When a neutral Al-on-Ga antisite defect (site 1 of 3) in AlGa5Ru6 in Pmmm (pure-element reservoirs, 24-atom supercell) is calculated with PET-OMAD-S (machine-learned potential), the formation energy is -0.7 eV.
When a neutral Hg-on-Zn antisite in Cd2HgZnTe4 in P3m1 (32-atom cell, from the pure elements) is calculated with DFT-PBEsol, the formation energy is 0.4 eV.
When a neutral Sc-on-Nb antisite defect in C2NbSc in R-3m (pure-element reservoirs, 28-atom supercell) is calculated with DFT-PBEsol, the formation energy is 1.3 eV.
When a neutral Sb interstitial in Rb4FeSbCl12 in P4/mmm (36-atom cell, from the pure elements) is calculated with DFT-PBE, the formation energy is -1.7 eV.
When a neutral Cl monovacancy (site 1 of 2) in a sheet of BrCl3N4Zr4 (pure-element reservoirs, 36-atom supercell) is calculated with MACE-MPA-0+D3(BJ) (machine-learned potential), the formation energy is 3.3 eV.
We ran MACE-MPA-0 (machine-learned potential) on a neutral S monovacancy (4-fold site) in Co9S8 in I4/mmm (sulfur-rich, 34 atoms/cell) and found that its formation energy is 3.1 eV.
We ran DFT (r2SCAN) on a neutral C monovacancy (site 1 of 3) in C6Hf5Nb in P-3m1 (pure-element reservoirs, 48-atom supercell) and found that its formation energy is 1.9 eV.
When a neutral H monovacancy in BrClH2Sr2 in P4mm (pure-element reservoirs, 24-atom supercell) is calculated with DFT-PBEsol, the formation energy is 1.4 eV.
We ran DFT-PBE on the neutral F interstitial in ordered Ge0.5Si0.5O2 in C2221 (pure-element reservoirs, 24-atom supercell) and found that its formation energy is 0.4 eV.
When a neutral Nb monovacancy in ordered Ta0.6Nb0.4C in C2/m (pure-element reservoirs, 30-atom supercell) is calculated with MACE-MPA-0 (machine-learned potential), the formation energy is 3.9 eV.
When a neutral O interstitial in ordered Mg0.5Zn0.5O in Amm2 (in-plane strain: -0.5% biaxial, plane: (10-10), cell size: 32 atoms, μ_i = μ_i(pure element)) is calculated with DFT-PBE (remark: doubtful: it includes the strain energy of another functional's geometry), the formation energy is 2.3 eV.
We ran DFT (r2SCAN) on a neutral P monovacancy in AlO4P in I-4 (in-plane strain: -1.5% biaxial, plane: (001), cell size: 48 atoms, μ_i = μ_i(pure element)) (remark: doubtful: it includes the strain energy of another functional's geometry) and found that its formation energy is 17.5 eV.
When a neutral Al monovacancy (site 3 of 5) in Al5NbTi2 in Pmm2 (biaxially strained by -3% in the (100) plane (tetragonal {100}), cell of 32 atoms, relative to the elemental phases) is calculated with DFT-PBE, the formation energy is 1.6 eV.
When a neutral Sn-on-Ge antisite defect in ordered Ge0.25Sn0.75O2 in P2/m (pure-element reservoirs, 48-atom supercell) is calculated with DFT (r2SCAN), the formation energy is -0.5 eV.
We ran DFT-PBE on a neutral Se-on-Ga antisite defect in a sheet of GaSe (gallium-rich, 64 atoms/cell) and found that its formation energy is 3.8 eV.
We ran DFT (r2SCAN) on the neutral Li interstitial in CdO6Zn5 in P3m1 (pure-element reservoirs, 36-atom supercell) and found that its formation energy is -0.3 eV.
We ran DFT (r2SCAN) on a neutral N monovacancy in β-INZr (pure-element reservoirs, 24-atom supercell) (remark: doubtful: it includes the strain energy of another functional's geometry) and found that its formation energy is 3.4 eV.
When a neutral Sn monovacancy (site 1 of 3) in Ge2N8SiSn3 in Pm (pure-element reservoirs, 28-atom supercell) is calculated with DFT (r2SCAN), the formation energy is 7.8 eV.
We ran rev-vdW-DF2 on a neutral vanadium monovacancy in MoS2Se2V in P-6m2 (pure-element reservoirs, 24-atom supercell) and found that its formation energy is 3.5 eV.
When a neutral Ga monovacancy in Ga3Y in P63/mmc (gallium-rich, 24 atoms/cell) is calculated with MACE-MPA-0 (machine-learned potential), the formation energy is 1.0 eV.
When the neutral H interstitial in NaCl-type BiY (yttrium-rich, 32 atoms/cell) is calculated with PW91 (remark: doubtful: it includes the strain energy of another functional's geometry), the formation energy is 0.7 eV.
When the neutral Li interstitial in GeHfO4 in Cmmm (pure-element reservoirs, 24-atom supercell) is calculated with DFT (LDA) (remark: doubtful: it includes the strain energy of another functional's geometry), the formation energy is -1.1 eV.
When a neutral Co vacancy (next to 1 Hf, 4 Sb and 3 Ti) in HfTiCo2Sb2 in R3m (24-atom cell, from the pure elements) is calculated with DFT (r2SCAN) (remark: doubtful: it includes the strain energy of another functional's geometry), the formation energy is 2.1 eV.
When a neutral O interstitial in Ge3N4 in P31c (28-atom cell, N-rich) is calculated with PBE+D3(BJ) (remark: doubtful: it includes the strain energy of another functional's geometry), the formation energy is 1.2 eV.
When a neutral N monovacancy (next to 3 Mo and 1 W) in MoN4TaW2 in P3m1 (pure-element reservoirs, 32-atom supercell) is calculated with DFT-PBEsol, the formation energy is 1.4 eV.
When the neutral O interstitial in ordered InP0.75As0.25 in R-3m (pure-element reservoirs, 32-atom supercell) is calculated with r²SCAN+rVV10 (remark: doubtful: it includes the strain energy of another functional's geometry), the formation energy is -2.1 eV.
We ran DFT-PBEsol on a neutral Sn monovacancy in ordered Sn0.5Si0.5O2 in Cmmm (biaxially strained by +1.5% in the (001) plane (tetragonal {001}), cell of 24 atoms, relative to the elemental phases) (remark: doubtful) and found that its formation energy is 9.1 eV.
When a neutral N interstitial in wurtzite GaN (nitrogen-rich, 36 atoms/cell) is calculated with DFT-PBE, the formation energy is 4.7 eV.
We ran PET-OMat-S (machine-learned potential) on a neutral Sb interstitial in ordered AlSb0.75P0.25 in P-42m (in-plane strain: -1% biaxial, plane: (001), cell size: 32 atoms, μ_i = μ_i(pure element)) and found that its formation energy is 3.0 eV.
When a neutral Pt monovacancy in AlCuPt2 in P4/mmm (pure-element reservoirs, 32-atom supercell) is calculated with DFT (r2SCAN) (remark: doubtful: it includes the strain energy of another functional's geometry), the formation energy is 2.2 eV.
We ran DFT-PBEsol on a neutral C-on-Si antisite defect (site 1 of 2) in CGe5Si2 in P3m1 (pure-element reservoirs, 32-atom supercell) and found that its formation energy is 1.6 eV.
When a neutral P vacancy in BaRu2P2 in I4/mmm (25-atom cell, from the pure elements) is calculated with DFT-PBE (remark: doubtful: it includes the strain energy of another functional's geometry), the formation energy is 4.5 eV.